DFT results

first transition state in the aqueous cleavage of the Si-B bond of SiH2(OH)-BH3⁻ (a cluster model of boron-doped silicon) by NH2O⁻, 3 further explicit waters, etchant at 1 mol/L, direct path with no adduct; at this point: H transfer by ωB97M-V/SMD//B3LYP-D4 (remark: continuum solvation is poor at so high a charge) -> Wiberg bond order between the central Si and the leaving B 0.61, IAO partial charge of the central Si 1.11 e, IAO-derived partial atomic charge on the B being displaced -0.66 e